Compound & Space group & Method & Remark & Calculated bandgap energy [eV] & observed \\
\hline
Ba$_{3}$Nb$_{2}$O$_{7}$ & #139 & HSE06 & - & 0.0 & - \\
AsSeS5 & P1 & evGW0 & - & 3.6 & - \\
Al$_{2}$S$_{3}$ (dialuminum trisulfide) & #9 & HSE06 & - & 4.0 & Al2S3 (wurtzite): band gap 4.1 eV (298 K) \\
HgCd$_{2}$S$_{3}$ & #9 & HSE06+D3 & - & 1.6 & - \\
Bi$_{8}$MoAs$_{7}$S$_{24}$ & #1 & r²SCAN+rVV10 & - & 1.1 & - \\
Gd$_{4}$Si$_{3}$S$_{12}$ & #14 & HSE06 & - & 3.2 & - \\
Mg$_{2}$NbN$_{3}$ & #36 & r2SCAN & - & 3.1 & - \\
CaZrGeO5 & P-1 & HSE06 & - & 5.7 & - \\
Ni$_{5}$AsSe$_{2}$ & #139 & r²SCAN+rVV10 & - & 0.0 & - \\
YAM (yttrium aluminium monoclinic) & - & HSE06 & - & 6.1 & - \\
Er(OH)Se & P21/m & HSE06 & 4f levels left out & 3.1 & - \\
Y$_{2}$ZnSe & #63 & HSE06 & - & 0.0 & - \\
Cu$_{2}$HgSnTeSe$_{3}$ & #8 & HSE06 & - & 0.3 & - \\
RbCuHfTe$_{3}$ & #63 & HSE06 & - & 0.3 & - \\
Zn$_{15}$TcO$_{16}$ & #8 & HSE06 & - & 0.9 & - \\
Cu$_{2}$GeTeSe$_{2}$ & #44 & HSE06 & - & 0.5 & - \\
Sr2GaGeP & P21/m & HSE06 & - & 0.4 & - \\
V$_{3}$AsN & #63 & r²SCANh & - & 0.0 & band gap 0 eV (filled Re3B type, a metal, no gap) \\
K2CdSnO4 & P2/c & DD-RSH-CAM with spin-orbit coupling & - & 4.9 & - \\
Sr$_{3}$Ga$_{2}$P$_{4}$ & #15 & HSE06 & - & 1.8 & - \\
Cd$_{2}$TeS & #33 & HSE06 & - & 1.8 & - \\
HgCd$_{3}$Se$_{4}$ & #215 & HSE06 & - & 1.0 & - \\
SnWO$_{4}$ (tin(II) tungstate) & #52 & HSE06 & - & 1.9 & band gap 1.7 eV (α, approximate) \\
chalcopyrite CGSe & #122 & DD-r²SCANH with spin-orbit coupling & - & 1.2 & band gap 1.63 eV (chalcopyrite, 298 K, one of two listed values) \\
CsAlS3 & P21/c & HSE06 & - & 3.7 & - \\
AgAl$_{3}$As$_{2}$Te$_{2}$ & #115 & DD-r²SCANH with spin-orbit coupling & - & 1.7 & - \\
AuPS & Pnma & HSE06 & - & 0.7 & - \\
Cs15SrTa8I48 & C2 & HSE06 & - & 0.0 & - \\
Na$_{2}$Pb$_{3}$Br$_{8}$ & #166 & HSE06 & - & 3.7 & - \\
BaMn(CO3)F2 & P63/m & r²SCAN+U & - & 4.6 & - \\
Na3YSi2O7 & P63 & r2SCAN & - & 4.7 & - \\
Cd$_{4}$Te$_{2}$SeS & #82 & DD-RSH-CAM with spin-orbit coupling & - & 1.8 & - \\